First-principles data

## Si: silicon with 3 O added, structure e5c5d4
r²SCAN results
energy relative to the starting structure: -0.49 eV

## HfO2: monoclinic HfO2 with 2 N and 1 Si added, and 1 Hf and 1 O removed, structure c76110
PBEsol results
energy relative to the starting structure: -0.30 eV